First-principles data

According to HISS, the (110) surface of Hf3ZrC4 (space group P4/mmm) (11.6 Å film) has a work function of 4.30 eV.

According to GGA-PBEsol, a (001) film of EuCrO3 (about 8 Å thick, with Se for the outermost O) has a work function of 5.50 eV.

According to r2SCAN+D3(BJ), a nanosheet of In₂Sb₂S₃Te₃ (space group Pm, no. 6) (1-layer slab) (remark: doubtful) has a work function of 5.27 eV.

At the r2SCAN+SOC level, the (100) face of Hf₂TaMoSi₂ (space group Pmn2₁, no. 31) (7.0-Å-thick slab) shows a work function of 4.01 eV.

At the GGA-PBEsol level, the (110) face of Au₃Ag₂Sn₂ (space group C2/m, no. 12) (7.6-Å-thick slab) (remark: doubtful: the cells may differ in a second way, such as a distortion that only some of them made, so their differences needn't come from the stated change) shows a work function of 4.43 eV.

According to r²SCAN, a neutral Se-on-C antisite in a sheet of Ta3CSe3 (28-atom cell) has a work function of 5.02 eV.

At the r2SCAN+rVV10 level, a nanosheet of ZrTi₃Te₈ shows a work function of 5.01 eV.

According to DFT-LDA, the (112̄0) face of TiIrPt (space group P6₃/mmc, no. 194) (8.7-Å-thick slab) has a work function of 5.26 eV.

At the r²SCAN level, the (001) face of TaNb₂W₂Si₁₀ (space group Fmmm, no. 69) (11.4-Å-thick slab) shows a work function of 4.39 eV.

According to HSE06+D3(BJ), a nanosheet of V₂Se (space group P4/nmm, no. 129) (1-layer slab) has a work function of 4.03 eV.

At the DFT-LDA level, the (112̄0) face of CaPtAs (space group P6̄m2, no. 187) (10.5-Å-thick slab) shows a work function of 4.29 eV.

At the HSE level, the (112̄0) face of AgCu₂ (space group P3̄m1, no. 164) (5.4-Å-thick slab) shows a work function of 4.09 eV.

According to DFT-LDA, the (010) face of Y₂Au (space group Pnma, no. 62) (14.7-Å-thick slab) has a work function of 2.73 eV.

At the optB88-vdW level, a nanosheet of Nb₂Se₃ (space group P3m1, no. 156) (1-layer slab) (remark: doubtful) shows a work function of 5.36 eV.

At the optPBE-vdW level, the (11-20) surface of Nb2GaN (space group P63/mmc) (7.8 Å film) shows a work function of 3.94 eV.

At the HSE level, the (110) face of Y₂CuO₄ (space group Cmce, no. 64) (12.3-Å-thick slab) shows a work function of 4.85 eV.

According to GGA-PBEsol, the (100) surface of Fe3PtNi2 (space group Cmmm) (7.2 Å film) has a work function of 4.83 eV.

According to HSE, a slab cut parallel to the (101̄1) plane of Pt₂Sn₅ (roughly 8 Å in thickness, outermost Sn sites occupied by Ge) has a work function of 4.38 eV.

At the HSE level, the (112̄0) face of TiNbAlN (space group P6̄m2, no. 187) (6.0-Å-thick slab) shows a work function of 3.39 eV.

According to HSE, the (110) face of BaSr (space group I4₁/amd, no. 141) (10.1-Å-thick slab) has a work function of 2.40 eV.

According to GGA-PBEsol, the (101̄1) face of Fe₂CoNi₂ (space group R3̄m, no. 166) (4.3-Å-thick slab) has a work function of 4.90 eV.

At the HSE level, the (010) surface of Cd4SSe3 (space group C2/m) (9.8 Å film) shows a work function of 5.19 eV.

According to r2SCAN+SOC, the (100) face of LaAg₃Al (space group I4mm, no. 107) (4.3-Å-thick slab) has a work function of 3.70 eV.

At the SG4 level, the (10-10) surface of TaRu5 (space group P-62m) (16.4 Å film) shows a work function of 4.45 eV.